Computed values

| Compound | Space group | Case | Method | Remark | Result |
|---|---|---|---|---|---|
| LaMnSbO6 | P312 | -1% biaxial strain in the (10-10) plane | HSE06 | - | volume 13.0 Å³ per atom |
| SrCa2O3 | P-3m1 | - | SOGGA11 | - | static dielectric constant 22.8 |
| KNO3 | R32, no. 155 | - | r2SCAN0 | - | calculated band gap 6.31 eV |
| SrSnPbTe3 | Imm2, no. 44 | - | r²SCAN | - | formation energy -0.91 eV per atom |
| Zn3CoN | P4/mmm, no. 123 | - | GGA-PBEsol | - | volume 12.3 Å³ per atom |
| BaSrSTe | R3m | - | HSE06 | doubtful: it includes the strain energy of another functional's geometry | formation energy -2.10 eV per atom |
| In4Al4SbAs7 | R3m, no. 160 | - | PET-MAD-S 1.6 (machine-learned potential) | - | elastic constant C44 27.25 GPa; Poisson's ratio (Hill average) 0.286; Vickers hardness (empirical estimate) 4.539 GPa; longitudinal speed of sound in a polycrystal 4.577 km/s; transverse speed of sound in a polycrystal 2.505 km/s; elastic Debye temperature 279.7 K |
| SrC2-I | - | -4.5% equibiaxial strain in (001), other strain components zero | LAK | - | energy relative to the unstrained cell 36.82 meV/atom; mean in-plane stress, positive in tension -7.388 GPa |